First-principles data

Compound  Space group  System  experimental value  Method  Remark  Calculated energy gap [eV]
rock-salt MgSe  Fm-3m  -  MgSe (zinc blende, F-43m): band gap 4.05 eV (300 K)  HSE06  -  2.66
trigonal Br6 Ca2 Pb1  #162  -  -  GW (G₀W₀@r2SCAN)  -  5.43
tetragonal F2 H1 Tl1(100) surface  #140  t_film = 8.8 Å  -  PBEsol  -  3.53
ThSb  -  (110) film, about 11 Å thick, with Gd for the outermost Th  -  HISS  -  0.00
Al2MoO6  P42/mnm  (100) surface, 4.5 Å film  -  HSE06  -  3.25
delta-Ni2Al3  P-3m1  -  -  HSE06  -  0.00
rhombohedral In3 La2 Mg1 Sr2  #160  -  -  vdW-DF-C09  -  0.00
trigonal Na2 Nb2 S1 Se3(11-20) surface  #156  t_film = 8.7 Å  -  PBEsol  -  0.44
LuVO3  Pnma  (100) surface, 8.3 Å film  -  HSE06  -  2.51
Ca3ZrPd4  P4/mmm  (110) surface, 12.0 Å film  -  PBEsol  -  0.00
rhombohedral Co4 Pt1 Rh2(11-20) surface  #160  t_film = 6.5 Å  -  PBEsol  -  0.00
Ti3Mn3Cr2  R-3m  -  -  LDA  -  0.00
cubic ordered Mg0.5Zn0.5La  #225  -  -  SCAN+rVV10  -  0.00
hexagonal Ga3 Ni1 Sn2 Y3(10-10) surface  #189  t_film = 6.2 Å  -  PBEsol+DMFT  -  0.00
hexagonal Ni1 Sn3(10-10) surface  #176  t_film = 12.2 Å  -  HSE03  -  0.00
rhombohedral Ba1 Ga4 Pd2 Rh1(11-20) surface  #166  t_film = 8.5 Å  -  vdW-DF-cx  -  0.00
tetragonal Sn1 Zr2(101) surface  #140  t_film = 10.9 Å  -  HISS  -  0.00
Nb8Sn  I4/mmm  (100) surface, 9.8 Å film  -  HSE06  -  0.00
tetragonal Co4 Ga1 Mn3  #139  -  -  PBEsol+DMFT  -  0.00
hexagonal Cu1 Mg1 P1(11-20) surface  #186  t_film = 7.9 Å  -  HSE12s  -  1.73
tetragonal Lu1 Pb2(100) surface  #139  t_film = 9.6 Å  -  HISS  -  0.00
monoclinic Cd3 Pb4 S3 Se4  #8  -  -  PBEsol  -  0.26
tetragonal As1 Ga1 In1 Sb1(110) surface  #99  t_film = 10.8 Å  -  r2SCAN+SOC  -  0.00
Co8N  Fm-3m  (111) surface, 8.2 Å film  -  HISS  -  0.00
monoclinic Ag4 Au3 In2(100) surface  #12  t_film = 8.8 Å  -  HSEsol+SOC  -  0.00
Pd2AuZn  Fm-3m  (110) surface, 11.0 Å film  -  HSE06  -  0.00
monoclinic Mg1 Pb4 Se5(010) surface  #12  t_film = 8.4 Å  -  HSE06  -  1.90
monoclinic Br4 Cl2 Re1 Tl2(001) surface  #12  t_film = 5.9 Å  -  HLE16  not the ground state  2.08
Ag1 Ir1 Mo1 W1  -  (001) slab, thickness: approx. 10 Å, indexing: ordered cell, substitution: Ta for outermost Mo  -  HISS+SOC  -  0.00
Au2 Cu8 Si1  -  (100) slab, thickness: approx. 13 Å, indexing: ordered cell, substitution: Pt for outermost Au  -  r2SCAN  -  0.00
hexagonal Ag1 Ba2 Li1 P2(11-20) surface  #187  t_film = 8.9 Å  -  rev-vdW-DF2  -  0.63
Cr1 Ge1 Ta1  -  (10-10) slab, thickness: approx. 12 Å, indexing: ordered cell, substitution: W for outermost Ta  -  HISS  -  0.00